PBEsol predicts that the band of the rock of CH3 bonded to C (mixed with the C-C stretch of CH3 bonded to C; the 3rd highest in wavenumber of 5 such; 4 modes per cell) at the reacting site after the step O-SiMe3* + [AlMe2(OiPr)]2 → O-Al2Me3(OiPr)2* + SiMe4 (earlier: SiMe3(NMe2) binds at O-H and loses NMe2 as HNMe2) on (101) surface of α-cristobalite SiO2 with 4.9 Q³ silanols/nm² (1.6 nm² surface cell) (remark: not checked against measurements; the product may have lower forms) has an IIR per cell (E ⊥ surface) of 23 km/mol.